1. CrAlIn2Te6 in C2/c: r2SCAN+rVV10 number of 5s electrons per indium atom in filled states 1.1, centroid of the occupied In 5s PDOS (E_VBM = 0) -6.38 eV, number of 5p electrons per indium atom in filled states 1.7, number of 3p electrons per aluminum atom in filled states 2.0, number of 3d electrons per chromium atom in filled states 4.8, centroid of the occupied Cr 3d PDOS (E_VBM = 0) -2.42 eV
2. ZnRh5Fe2 in I4/mmm: r²SCAN number of 3d electrons per iron atom in filled states 6.4, Fe 3d-band center vs. E_F (occupied states) -3.79 eV, number of 4d electrons per rhodium atom in filled states 8.4, Rh 4d-band center vs. E_F (occupied states) -2.73 eV, number of 3d electrons per zinc atom in filled states 10, Zn 3d-band center vs. E_F (occupied states) -7.09 eV
3. VTl3Cs3I8 in R-3m: r2SCAN+U+rVV10 number of 5p electrons per cesium atom in filled states 6.0, centroid of the occupied Cs 5p PDOS (E_VBM = 0) -8.00 eV, number of 6s electrons per thallium atom in filled states 2.0, centroid of the occupied Tl 6s PDOS (E_VBM = 0) -4.30 eV, number of 6p electrons per thallium atom in filled states 0.9, number of 3d electrons per vanadium atom in filled states 3.6
4. KRbGeSe3 in P-1: r2SCAN+rVV10 number of 4p electrons per germanium atom in filled states 2.3, number of 4p electrons per selenium atom in filled states 4.8, centroid of the occupied Se 4p PDOS (E_VBM = 0) -1.37 eV
5. VW6Mo in Cmmm: r²SCAN number of 3d electrons per vanadium atom in filled states 3.9, V 3d-band center vs. E_F (occupied states) -1.98 eV, number of 5d electrons per tungsten atom in filled states 4.9, W 5d-band center vs. E_F (occupied states) -3.00 eV, number of 4d electrons per molybdenum atom in filled states 5.2, Mo 4d-band center vs. E_F (occupied states) -3.04 eV
6. NpPdCsSe3 in Cmcm: r2SCAN+rVV10 number of 5p electrons per cesium atom in filled states 6.0, Cs 5p-band center vs. E_F (occupied states) -8.52 eV, number of 4d electrons per palladium atom in filled states 9.1, Pd 4d-band center vs. E_F (occupied states) -2.58 eV, number of 6d electrons per neptunium atom in filled states 2.4, number of 5f electrons per neptunium atom in filled states 4.0
7. SrPd2SiP in I4mm: r²SCAN number of 4d electrons per palladium atom in filled states 9.3, Pd 4d-band center vs. E_F (occupied states) -3.49 eV, number of 3p electrons per silicon atom in filled states 2.9, Si 3p-band center vs. E_F (occupied states) -3.59 eV, number of 3p electrons per phosphorus atom in filled states 4.0, P 3p-band center vs. E_F (occupied states) -3.71 eV
8. ZnIr2La2 in C2/c: r²SCAN number of 3d electrons per zinc atom in filled states 9.9, Zn 3d-band center vs. E_F (occupied states) -7.19 eV
9. Zn2HfSc3 in P4/mmm: r²SCAN number of 3d electrons per scandium atom in filled states 2.0, Sc 3d-band center vs. E_F (occupied states) -1.34 eV, number of 5d electrons per hafnium atom in filled states 3.2, Hf 5d-band center vs. E_F (occupied states) -1.05 eV, number of 3d electrons per zinc atom in filled states 9.9, Zn 3d-band center vs. E_F (occupied states) -7.21 eV
10. Cu4Pd7Rh in P-1: r²SCAN number of 4d electrons per rhodium atom in filled states 8.2, Rh 4d-band center vs. E_F (occupied states) -2.33 eV, number of 4d electrons per palladium atom in filled states 9.3, Pd 4d-band center vs. E_F (occupied states) -2.71 eV, number of 3d electrons per copper atom in filled states 9.8, Cu 3d-band center vs. E_F (occupied states) -2.13 eV
11. YZn3Si in I4mm: r²SCAN number of 4d electrons per yttrium atom in filled states 2.6, Y 4d-band center vs. E_F (occupied states) -2.64 eV, number of 3d electrons per zinc atom in filled states 9.9, Zn 3d-band center vs. E_F (occupied states) -7.87 eV, number of 3p electrons per silicon atom in filled states 3.8, Si 3p-band center vs. E_F (occupied states) -3.49 eV
12. Ni2CrO5B in Pbam: r2SCAN+U number of 2p electrons per oxygen atom in filled states 5.1, centroid of the occupied O 2p PDOS (E_VBM = 0) -4.17 eV
13. Co2Mn in I4/mmm: r²SCAN number of 3d electrons per manganese atom in filled states 5.8, Mn 3d-band center vs. E_F (occupied states) -2.19 eV, number of 3d electrons per cobalt atom in filled states 7.7, Co 3d-band center vs. E_F (occupied states) -2.76 eV
14. TaHfCa2N4 in P2/m: r²SCAN number of 5d electrons per hafnium atom in filled states 2.1, Hf 5d-band center vs. E_F (occupied states) -4.82 eV, number of 5d electrons per tantalum atom in filled states 2.9, Ta 5d-band center vs. E_F (occupied states) -4.92 eV, number of 2p electrons per nitrogen atom in filled states 4.4, N 2p-band center vs. E_F (occupied states) -4.43 eV
15. PbBaO2 in P21/c: r²SCAN number of 2p electrons per oxygen atom in filled states 5.1, centroid of the occupied O 2p PDOS (E_VBM = 0) -2.09 eV
16. Cs2MgNiBr6 in R-3m: r2SCAN+U+rVV10 number of 5p electrons per cesium atom in filled states 6.0, centroid of the occupied Cs 5p PDOS (E_VBM = 0) -6.55 eV, number of 3d electrons per nickel atom in filled states 8.3, centroid of the occupied Ni 3d PDOS (E_VBM = 0) -3.53 eV, number of 4p electrons per bromine atom in filled states 5.7, centroid of the occupied Br 4p PDOS (E_VBM = 0) -1.45 eV
17. Ga3Zn4CuCa2 in P-4m2: r²SCAN number of 3d electrons per copper atom in filled states 9.8, Cu 3d-band center vs. E_F (occupied states) -2.94 eV, number of 3d electrons per zinc atom in filled states 10, Zn 3d-band center vs. E_F (occupied states) -7.49 eV, number of 4s electrons per gallium atom in filled states 1.6, Ga 4s-band center vs. E_F (occupied states) -6.43 eV
18. Mg3Y2La in P4/mmm: r²SCAN number of 5d electrons per lanthanum atom in filled states 2.8, La 5d-band center vs. E_F (occupied states) -1.08 eV, number of 4f electrons per lanthanum atom in filled states 0.1, La 4f-band center vs. E_F (occupied states) -0.60 eV, number of 4d electrons per yttrium atom in filled states 2.4, Y 4d-band center vs. E_F (occupied states) -1.07 eV
19. ZrNaKSe3 in C2/c: r2SCAN+rVV10 number of 3p electrons per potassium atom in filled states 6.0, centroid of the occupied K 3p PDOS (E_VBM = 0) -13.44 eV, number of 4d electrons per zirconium atom in filled states 2.7, number of 4p electrons per selenium atom in filled states 4.9, centroid of the occupied Se 4p PDOS (E_VBM = 0) -1.80 eV
20. Pd3TiZr2 in Cmmm: r²SCAN number of 4d electrons per zirconium atom in filled states 3.0, Zr 4d-band center vs. E_F (occupied states) -2.14 eV, number of 3d electrons per titanium atom in filled states 2.7, Ti 3d-band center vs. E_F (occupied states) -2.39 eV, number of 4d electrons per palladium atom in filled states 9.2, Pd 4d-band center vs. E_F (occupied states) -3.90 eV
21. Rh3MgB in P63/mmc: r²SCAN number of 4d electrons per rhodium atom in filled states 8.4, Rh 4d-band center vs. E_F (occupied states) -2.65 eV, number of 2p electrons per boron atom in filled states 2.3, B 2p-band center vs. E_F (occupied states) -5.08 eV
22. Sn3Ni4Sb9 in Cm: r²SCAN number of 3d electrons per nickel atom in filled states 8.9, Ni 3d-band center vs. E_F (occupied states) -2.60 eV, number of 5s electrons per tin atom in filled states 1.6, Sn 5s-band center vs. E_F (occupied states) -7.09 eV, number of 5p electrons per tin atom in filled states 2.6, Sn 5p-band center vs. E_F (occupied states) -2.99 eV
23. Sn2PtRhSr in P4/nmm: r²SCAN number of 4d electrons per rhodium atom in filled states 8.5, Rh 4d-band center vs. E_F (occupied states) -2.39 eV, number of 5d electrons per platinum atom in filled states 9.2, Pt 5d-band center vs. E_F (occupied states) -3.54 eV, number of 5s electrons per tin atom in filled states 1.5, Sn 5s-band center vs. E_F (occupied states) -7.77 eV
24. SnIn4Au3Sr2 in P-4m2: r²SCAN number of 5s electrons per tin atom in filled states 1.4, Sn 5s-band center vs. E_F (occupied states) -7.49 eV, number of 5p electrons per tin atom in filled states 2.8, Sn 5p-band center vs. E_F (occupied states) -3.31 eV